Calculated properties

PBEsol on r2SCAN+rVV10 geometries predicts that the TiN/o-Hf$_{0.5}$Zr$_{0.5}$O$_2$/TiN stack in short circuit ((001)-oriented Pca2_1 film, Ti-terminated (111) electrodes) (8 cation planes thick, ordered alloy, rock-salt TiN strained to fit the film, abrupt single-domain model, polarization counted from cubic fluorite, with 1/2 N added for each outermost cation at its top interface, at the top electrode) (remark: the same calculation in r2SCAN+rVV10 missed its lab check; a band edge is near the Fermi level in r2SCAN+rVV10, so carriers may spill into the film; electrons in the film probably pin an interface's barrier; includes any change in the interface's bonding) has a change in the interfacial barrier E$_C$ − E$_F$ on ferroelectric switching (P away from minus toward the electrode) of 0.80 eV.
r2SCAN+rVV10 gives a short-circuited Pt(111)/Hf$_{0.5}$Zr$_{0.5}$O$_2$(111)/Pt(111) capacitor with the film in the ferroelectric Pca2_1 phase (6 cation planes thick, ordered alloy, fcc Pt strained to fit the film, abrupt single-domain model, polarization counted from cubic fluorite, with Nb in place of all the outermost cations and 1/2 O added for each outermost cation at its top interface, at the bottom electrode) (remark: this method missed its lab check; an electrode reconstructed; rough, as the potential in the film isn't linear; includes any change in the interface's bonding) a change in the interfacial barrier E$_C$ − E$_F$ on ferroelectric switching (P away from minus toward the electrode) of 0.07 eV and a λ$_{eff}$ of 0.010 Å.